{"compound": "KLaRu2O6", "space_group": "P4/mmm, No. 123", "method": "PBEsol", "average DOS within approximately ±0.2 eV of the Fermi level [states/eV per atom]": 0.690, "spin polarization near the Fermi level [%]": 7.12, "maximum atom-resolved spin moment [Bohr magnetons]": 0.188}
{"compound": "KIrS2", "space_group": "P63/mmc", "method": "WC", "direction-averaged hole mass m_h (harmonic mean) [m0]": 0.948}